Formula & Space group & System & Theory & Remark & Result \\
\hline
C11b molybdenum digermanide & - & point defect $\mathrm{Pb_{Mo}}$, 11.1% Pb doping & LDA & - & N(E) within ~0.4 eV of E$_{F}$ 0.311 states/eV per atom \\
Mg$_{2}$Sr$_{3}$BaS$_{4}$Br$_{4}$ & No. 38 & - & PBEsol & doubtful & electron effective mass 0.36 m_0 \\